DFT results

Ga2CuAuLa (Cmme), lithium on the gold site, 1 in 6; DFT-r2SCAN; substitution energy: 0.4 eV